Calculated properties

Task: estimate the DFT-PBEsol result for Br substituting for Ru (Br_Ru) in C54 RuAl2 (1 in 8).
Answer: calculated gap between filled and empty levels 0.000 eV

Task: estimate the r2SCAN+SOC result for a neutral Sc-on-Hf antisite defect (Sc_Hf) in Sc2HfRu3 in P4/mmm (24-atom cell, from the pure elements).
Answer: formation energy 0.76 eV

Task: estimate the DFT-HSE06 result for BaGe3TeSe3 in Cm (remark: doubtful: it includes the strain energy of another functional's geometry).
Answer: formation energy -0.59 eV per atom

Q: What does vdW-DF-cx give for an ultrathin sheet of HfSSe in C2/m (5 layers)?
A: The ionization potential is 5.90 eV.

Task: estimate the DFT-r2SCAN result for the (010) surface of Sn5S6 in C2/m (16.9 Å film).
Answer: surface energy 0.46 J/m²

Task: estimate the DFT-r2SCAN result for ordered Rb2Se0.5Te0.5 in R-3m.
Answer: shear modulus (Hill average) 5.84 GPa, Young's modulus (Hill average) 15.36 GPa, elastic constant C11 21.06 GPa, elastic constant C12 9.93 GPa, elastic constant C13 10.25 GPa and elastic constant C33 21.53 GPa

Q: What does BEEF-vdW give for a neutral missing Al atom (V_Al) (site 2 of 2) in In4GaAl2As7 in R3m (42-atom cell, from the pure elements) (remark: doubtful: it includes the strain energy of another functional's geometry)?
A: The formation energy is 2.52 eV.

Task: estimate the PET-OMAD-S (machine-learned potential) result for In substituting for Ge (In_Ge) (site 4 of 8) in SnGe8C in Cm (1 in 24).
Answer: substitution energy 0.65 eV

Q: What does SOGGA give for the (110) surface of Ti5Ru3 in P4/mmm (8.6 Å film)?
A: The work function is 4.32 eV.

Task: estimate the DFT-HSE06 result for CuNiZn2Si in P2/m.
Answer: calculated band gap 0.00 eV

Task: estimate the DFT-r2SCAN result for Mg3Pd4Sb in R-3m.
Answer: lattice constant a 4.523 Å and lattice constant c 22.18 Å

Task: estimate the N12-SX result for a neutral missing Te atom (V_Te) (site 2 of 2) in Pb3SSeTe in P3m1 (36-atom cell).
Answer: calculated widest gap near the Fermi level 0.814 eV and calculated gap between filled and empty levels 0.814 eV

Q: What does DFT-HSE06 give for a neutral Pd-on-La antisite in La2Pd6B in P-3m1 (27-atom cell, from the pure elements) (remark: doubtful: it includes the strain energy of another functional's geometry)?
A: The formation energy is 2.99 eV.

Q: What does DFT-HSE06 give for the (010) surface of Rb2SnZn2Te4 in C2/m (4.4 Å film)?
A: The calculated smallest direct gap is 2.148 eV.

Task: estimate the DFT-r2SCAN result for a neutral Ti-on-Ir antisite defect (Ti_Ir) in TiIr2In in I4/mmm (32-atom cell).
Answer: density of states within about 0.4 eV of the Fermi level 0.389 states/eV per atom

Q: What does DFT-PBEsol give for Si substituting for Ga in InGaAs2 in R-3m (1 in 7)?
A: The substitution energy is 0.15 eV.

Task: estimate the DFT-HSE06 result for the (001) surface of YP5 in P21/m (10.3 Å film) (remark: doubtful).
Answer: work function 3.95 eV

Q: What does DFT-PBEsol give for Pt substituting for W in W in Im-3m (1 in 32)?
A: The density of states within about 0.4 eV of the Fermi level is 0.541 states/eV per atom.

Task: estimate the DFT-HSE06 result for a neutral missing Ni atom (V_Ni) in Ni4CuIn in F-43m (24-atom cell).
Answer: density of states within about 0.4 eV of the Fermi level 0.347 states/eV per atom, spin polarisation near the Fermi level -16.73 %, net spin moment of the cell 8.902 μB and largest spin moment on one atom 0.706 μB

Q: What does DFT-r2SCAN give for Sc3RhAl3Sn2 in P-62m?
A: The lattice constant a is 6.974 Å, the lattice constant c is 4.154 Å, the density is 5.277 g/cm³, the mean distance to the nearest neighbour is 2.691 Å and the shortest distance between two atoms is 2.603 Å.

Q: What does DFT (LDA) give for the (110) surface of Co2NiAl3 in P4/mmm (8.0 Å film) (remark: doubtful: it includes the strain energy of another functional's geometry)?
A: The surface energy is 2.31 J/m².

Q: What does DFT-PBEsol give for Zr3NiLiCuAl3 in P-62c?
A: The volume is 16.2 Å³ per atom.

Q: What does vdW-DF2 give for the (10-10) surface of Y3AsS2 in P-3m1 (13.6 Å film) (remark: doubtful: it includes the strain energy of another functional's geometry)?
A: The surface energy is 1.09 J/m².

Task: estimate the DFT-HSE06 result for MgCd2Zn3Te6 in Pm.
Answer: calculated widest gap near the Fermi level 1.859 eV and calculated gap between filled and empty levels 1.859 eV